1. Ag [R-3m]: DFT-PBEsol a-axis length 2.870 Å, lattice constant c 21.03 Å, volumetric mass density 10.75 g/cm³, mean nearest-neighbour distance 2.863 Å [measured: Ag (Fm-3m): density 10524 kg/m³ (298 K, 99.9% Ag)]
2. YCr2Ga3 [P6/mmm]: DFT-PBE a-axis length 9.374 Å, lattice constant c 4.223 Å
3. hcp Ru, (11-20) biaxial strain, ε = -3.6%: DFT-PBEsol a-axis length 2.640 Å, lattice constant c 4.090 Å, volumetric mass density 13.19 g/cm³, mean nearest-neighbour distance 2.552 Å, shortest Ru–X distance (X in the first shell) 2.552 Å, longest Ru–neighbour distance in the first coordination sphere 2.769 Å [measured: unstrained Ru (hcp, P63/mmc): a = 2.71 Å, density 12.41 g/cm³ (298 K, uncertain)]
4. NaPtVF6 [P42nm]: PBE+U a-axis length 5.002 Å, lattice constant c 10.09 Å
5. LaAsTe3 [P21/m], ε_[100] = +1.5%, uniaxial: DFT-PBE a-axis length 6.126 Å, cell parameter along the b axis 7.287 Å, lattice constant c 7.258 Å, volumetric mass density 6.290 g/cm³, mean nearest-neighbour distance 2.773 Å, shortest As–X distance (X in the first shell) 2.645 Å
6. BaFe2NbO6 [R3]: DFT-PBEsol a-axis length 5.375 Å, lattice constant c 14.46 Å, volumetric mass density 6.032 g/cm³, mean nearest-neighbour distance 2.021 Å
7. TiSi [Cmmm], (001) biaxial strain, ε = -1.5%: DFT (LDA) a-axis length 3.533 Å, cell parameter along the b axis 4.026 Å, lattice constant c 3.815 Å, volumetric mass density 4.648 g/cm³, mean nearest-neighbour distance 2.600 Å, shortest Si–X distance (X in the first shell) 2.600 Å [measured: unstrained TiSi (orthorhombic, Pnma): density 4.34 g/cm³ (printed as specific gravity)]
8. ordered SnS0.5Se0.5, sheet: rev-vdW-DF2 a-axis length 4.136 Å, cell parameter along the b axis 4.375 Å, mean nearest-neighbour distance 2.680 Å, vertical distance between the top and bottom atoms 8.453 Å
9. Na2Ti2Sb2O [I4/mmm], (001) biaxial strain, ε = +1.2%: DFT-PBE a-axis length 4.198 Å, lattice constant c 16.66 Å, volumetric mass density 4.539 g/cm³, mean nearest-neighbour distance 2.595 Å, shortest Sb–X distance (X in the first shell) 2.908 Å, longest Sb–neighbour distance in the first coordination sphere 3.586 Å [measured: unstrained Na2Ti2Sb2O (anti-K2NiF4 type, I4/mmm): a = 4.144, c = 16.561 Å]
10. CoAgCu2Al6 [P3m1], -1.6% uniaxial strain along [0001]: DFT-PBEsol a-axis length 4.150 Å, lattice constant c 9.857 Å, volumetric mass density 5.149 g/cm³, mean nearest-neighbour distance 2.401 Å, shortest Cu–X distance (X in the first shell) 2.394 Å, longest Cu–neighbour distance in the first coordination sphere 2.841 Å
11. ordered W0.75Mo0.25Se0.5Te1.5 [Pm]: PBE+D3(BJ) a-axis length 6.244 Å, cell parameter along the b axis 3.407 Å, lattice constant c 13.29 Å, volumetric mass density 9.227 g/cm³, mean nearest-neighbour distance 2.645 Å, β angle of the conventional unit cell 90.07 deg
12. Li2PbSi [P63/mmc], at p = 2 GPa: DFT-PBEsol a-axis length 4.777 Å, lattice constant c 8.294 Å, volumetric mass density 5.048 g/cm³, mean nearest-neighbour distance 2.731 Å, shortest Si–X distance (X in the first shell) 2.758 Å, longest Si–neighbour distance in the first coordination sphere 3.072 Å
13. ordered BaZr0.5Ti0.5O3 [P4/mmm], ε_[001] = +1%, uniaxial: DFT-r2SCAN a-axis length 4.108 Å, lattice constant c 8.247 Å, volumetric mass density 6.081 g/cm³, mean nearest-neighbour distance 2.184 Å, shortest O–X distance (X in the first shell) 1.960 Å, longest O–neighbour distance in the first coordination sphere 2.164 Å
14. In2AlPAs2 [Cm], at p = 4.5 GPa: DFT (LDA) a-axis length 13.38 Å, cell parameter along the b axis 4.053 Å, lattice constant c 5.715 Å, volumetric mass density 5.177 g/cm³, mean nearest-neighbour distance 2.397 Å, shortest In–X distance (X in the first shell) 2.481 Å
15. CuMnTaO4 [P4322]: PBE+U a-axis length 6.384 Å, lattice constant c 9.177 Å
16. CoNiSi4 [P4/mmm], at 1.5 GPa: DFT-PBEsol a-axis length 3.765 Å, lattice constant c 5.310 Å, volumetric mass density 5.074 g/cm³, mean nearest-neighbour distance 2.295 Å, shortest Co–X distance (X in the first shell) 2.291 Å, longest Co–neighbour distance in the first coordination sphere 2.291 Å
17. SrNi2Ta2O9 [Cmc21]: PBE+U a-axis length 23.98 Å, cell parameter along the b axis 5.539 Å, lattice constant c 5.517 Å
18. Nb2C [P-3m1], ε_[11-20] = +0.75%, uniaxial: DFT-PBE a-axis length 3.124 Å, lattice constant c 4.975 Å, volumetric mass density 7.761 g/cm³, mean nearest-neighbour distance 2.183 Å, shortest C–X distance (X in the first shell) 2.183 Å, longest C–neighbour distance in the first coordination sphere 2.200 Å [measured: unstrained Nb2C (Mo2C type, P-3m1): density 7.85 g/cm³ (x-ray); unstrained Nb2C (Mo2C type, pseudohexagonal, P-3m1): a = 3.128, c = 4.974 Å]
19. 2H-SnS2 [P-3m1], (0001) biaxial strain, ε = -0.8%: PBE+D3(BJ) a-axis length 3.640 Å, lattice constant c 5.847 Å, volumetric mass density 4.525 g/cm³, mean nearest-neighbour distance 2.575 Å, shortest Sn–X distance (X in the first shell) 2.575 Å, longest Sn–neighbour distance in the first coordination sphere 2.575 Å [measured: unstrained SnS2 (CdI2 type, P-3m1): a = 3.646, c = 5.88 Å; unstrained SnS2 (hexagonal, P-3m1): density 4.5 g/cm³]
20. K4MgFe3F12 [Cmmm]: PBE+U a-axis length 8.387 Å, cell parameter along the b axis 16.61 Å, lattice constant c 4.126 Å
21. Mn3CoNi2P3 [Amm2]: DFT-PBE a-axis length 3.460 Å, cell parameter along the b axis 10.19 Å, lattice constant c 5.847 Å, volumetric mass density 6.994 g/cm³, mean nearest-neighbour distance 2.254 Å
22. LaYIn2O6 [P3m1], at p = 6 GPa: DFT-r2SCAN a-axis length 3.628 Å, lattice constant c 11.46 Å, volumetric mass density 7.034 g/cm³, mean nearest-neighbour distance 2.245 Å, shortest O–X distance (X in the first shell) 2.147 Å, longest O–neighbour distance in the first coordination sphere 3.116 Å
23. ordered Mo0.5W0.5S2, sheet: DFT-PBE a-axis length 3.185 Å, cell parameter along the b axis 5.518 Å, mean nearest-neighbour distance 2.414 Å, vertical distance between the top and bottom atoms 3.135 Å, shortest S–X distance (X in the first shell) 2.411 Å, longest S–neighbour distance in the first coordination sphere 2.422 Å
24. VWO5 [I4mm], at p = 6 GPa: DFT-PBE a-axis length 5.104 Å, lattice constant c 8.686 Å, volumetric mass density 4.620 g/cm³, mean nearest-neighbour distance 1.803 Å, average V-site bond length (5 nearest neighbors) 1.810 Å
25. ordered Sn0.5Si0.5O2 [P21]: DFT-PBEsol a-axis length 5.256 Å, cell parameter along the b axis 8.854 Å, lattice constant c 5.290 Å, volumetric mass density 3.246 g/cm³, mean nearest-neighbour distance 1.677 Å, β angle of the conventional unit cell 118.8 deg
26. L12 NbRu3 [Pm-3m], at p = 2.5 GPa: DFT-PBEsol a-axis length 3.837 Å, volumetric mass density 11.64 g/cm³, mean nearest-neighbour distance 2.713 Å, shortest Ru–X distance (X in the first shell) 2.713 Å, longest Ru–neighbour distance in the first coordination sphere 2.713 Å, volume strain εV -0.835 %
27. Ta4SnSe10 [R3m], (0001) biaxial strain, ε = -1.2%: PBE+D3(BJ) a-axis length 3.437 Å, lattice constant c 94.76 Å, volumetric mass density 8.388 g/cm³, mean nearest-neighbour distance 2.620 Å, shortest Se–X distance (X in the first shell) 2.596 Å, longest Se–neighbour distance in the first coordination sphere 2.709 Å
28. ordered In0.4Ga0.4Al0.2As [Imm2], (001) biaxial strain, ε = +2.4%: DFT-PBEsol a-axis length 4.221 Å, cell parameter along the b axis 4.226 Å, lattice constant c 28.48 Å, volumetric mass density 5.037 g/cm³, mean nearest-neighbour distance 2.521 Å, shortest As–X distance (X in the first shell) 2.489 Å
29. WRuIr2O8 [Cmmm], +1% biaxial strain in the (010) plane: DFT-PBE a-axis length 6.568 Å, cell parameter along the b axis 6.609 Å, lattice constant c 6.250 Å, volumetric mass density 9.760 g/cm³, mean nearest-neighbour distance 1.975 Å, shortest Ir–X distance (X in the first shell) 2.014 Å
30. W3Ge2Si4 [Fmm2]: DFT-r2SCAN a-axis length 4.597 Å, cell parameter along the b axis 13.80 Å, lattice constant c 7.926 Å, volumetric mass density 10.69 g/cm³, mean nearest-neighbour distance 2.601 Å, shortest Si–X distance (X in the first shell) 2.583 Å
31. ordered Sc0.6In0.2Al0.2N [Imm2], (001) biaxial strain, ε = +0.75%: DFT-PBE a-axis length 3.191 Å, cell parameter along the b axis 4.556 Å, lattice constant c 15.70 Å, volumetric mass density 5.045 g/cm³, mean nearest-neighbour distance 2.187 Å, shortest In–X distance (X in the first shell) 2.271 Å
32. TaNbCN [P3m1], ε_[0001] = -0.75%, uniaxial: DFT-PBEsol a-axis length 3.244 Å, lattice constant c 5.832 Å, volumetric mass density 9.370 g/cm³, mean nearest-neighbour distance 2.024 Å, shortest C–X distance (X in the first shell) 2.020 Å, longest C–neighbour distance in the first coordination sphere 2.077 Å